First-principles data

DFT-PBEsol gives tetragonal lead titanium oxide [P4mm, No. 99] (remark: without LO-TO splitting) a maximum zone-center phonon frequency (no LO-TO splitting) of 652 cm^-1. Measurements on it find a highest zone-centre phonon of 794 cm⁻¹ (tetragonal, single crystal, A1(LO3) mode, Raman).
MACE-MPA-0 (machine-learned potential) predicts that Sr2AlTaTe6 [C2/m] (remark: without LO-TO splitting) has a maximum zone-center phonon frequency (no LO-TO splitting) of 230 cm^-1.
DFT (LDA) gives ZnSiN2 (zinc silicon nitride) [P-6m2, No. 187] (remark: without LO-TO splitting) a maximum zone-center phonon frequency (no LO-TO splitting) of 741 cm^-1.
DFT-PBE predicts that CuGaSSe [Cc, No. 9] (+0.75% (001) biaxial strain) (remark: without LO-TO splitting) has a maximum zone-center phonon frequency (no LO-TO splitting) of 313 cm^-1.
PET-OMat-S (machine-learned potential) predicts that Mn6GaBi [P-6m2, No. 187] (remark: without LO-TO splitting) has a maximum zone-center phonon frequency (no LO-TO splitting) of 265 cm^-1.
EAM (force field) predicts that L12 Co3Pt (remark: without LO-TO splitting) has a maximum zone-center phonon frequency (no LO-TO splitting) of 278 cm^-1.
SevenNet-l3i5 (machine-learned potential) gives 1T-Li2MnO2 (+1.5% uniaxial deformation along [0001]) (remark: without LO-TO splitting) a maximum zone-center phonon frequency (no LO-TO splitting) of 542 cm^-1.
DFT-PBE predicts that Be12Ni [I4/mmm, No. 139] (remark: without LO-TO splitting) has a maximum zone-center phonon frequency (no LO-TO splitting) of 872 cm^-1.
DFT-PBEsol predicts that GeSiO4 [C2221, No. 20] (remark: without LO-TO splitting) has a maximum zone-center phonon frequency (no LO-TO splitting) of 1089 cm^-1.
rigid-ion Morse (force field) predicts that Cr3FeO6 [R3, No. 146] (remark: without LO-TO splitting) has a maximum zone-center phonon frequency (no LO-TO splitting) of 850 cm^-1.
DFT-PBEsol gives InScN2 [P3m1, No. 156] (pressure: 12 GPa) (remark: without LO-TO splitting) a maximum zone-center phonon frequency (no LO-TO splitting) of 597 cm^-1.
PET-OMat-S (machine-learned potential) gives In3AlAs2Bi2 [Cm, No. 8] (remark: without LO-TO splitting) a maximum zone-center phonon frequency (no LO-TO splitting) of 307 cm^-1.
PET-MAD-S 1.6 (machine-learned potential) predicts that Ga6SbPSe4 [C2/m, No. 12] (remark: without LO-TO splitting) has a maximum zone-center phonon frequency (no LO-TO splitting) of 235 cm^-1.
MACE-MPA-0 (machine-learned potential) predicts that HfZr2Cr [Pmmm, No. 47] (remark: without LO-TO splitting) has a maximum zone-center phonon frequency (no LO-TO splitting) of 137 cm^-1.
MACE-MPA-0 (machine-learned potential) predicts that Fe2PtNi9 [P4/mmm, No. 123] (remark: without LO-TO splitting) has a maximum zone-center phonon frequency (no LO-TO splitting) of 257 cm^-1.
DFT-r2SCAN predicts that Th2Ag [I4/mcm] (remark: without LO-TO splitting) has a maximum zone-center phonon frequency (no LO-TO splitting) of 152 cm^-1.
PET-MAD-S 1.6 (machine-learned potential) predicts that AgTe [F-43m, No. 216] (lattice fixed to that of AgSe) (remark: without LO-TO splitting) has a maximum zone-center phonon frequency (no LO-TO splitting) of 214 cm^-1.
PET-OMat-S (machine-learned potential) gives TiFe3 [P4/mmm, No. 123] (remark: without LO-TO splitting) a maximum zone-center phonon frequency (no LO-TO splitting) of 302 cm^-1.
SevenNet-0+D3(BJ) (machine-learned potential) predicts that a sheet of CdCl2 (cadmium(II) chloride) (uniaxially strained in-plane by +2%, normal to a shortest lattice vector) (remark: without LO-TO splitting) has a maximum zone-center phonon frequency (no LO-TO splitting) of 200 cm^-1.
PET-OMat-S (machine-learned potential) predicts that Au5CuSn6 [P-3m1, No. 164] (remark: without LO-TO splitting) has a maximum zone-center phonon frequency (no LO-TO splitting) of 207 cm^-1.
DFT-PBEsol gives Ca2Sc2CAs2 [P-6m2, No. 187] (remark: without LO-TO splitting) a maximum zone-center phonon frequency (no LO-TO splitting) of 385 cm^-1.
SevenNet-0 (machine-learned potential) gives Si3C [P-4m2, No. 115] (remark: doubtful: it relaxed to a cell whose proportions differ from the given one's by over 8%; without LO-TO splitting) a maximum zone-center phonon frequency (no LO-TO splitting) of 613 cm^-1.
DFT-r2SCAN predicts that Ga2BAs3 [P3m1, No. 156] (remark: without LO-TO splitting) has a maximum zone-center phonon frequency (no LO-TO splitting) of 644 cm^-1.
DFT (LDA) gives Au2CuClBr2 [P3m1] (remark: without LO-TO splitting) a maximum zone-center phonon frequency (no LO-TO splitting) of 200 cm^-1.